Task: estimate the r²SCAN+rVV10 result for Al_2 adsorbed on TMS-functionalized α-cristobalite SiO2(101) (2.4 O-TMS and 2.4 OH groups per nm²) (lowest-energy flat-lying configuration) (remark: may include a change of the surface itself; an atom lies within the surface; the flat form isn't level).
Answer: minimum Al-Al interatomic distance in the cluster 2.72 Å, shortest adsorbate–H(surface) distance 2.67 Å, Σq_Bader over the cluster atoms 0.17 e, net Hirshfeld spin moment of the cluster 1.6 μB and binding energy of the cluster to the surface, relative to the free cluster in the same frozen geometry (positive if bound) 0.46 eV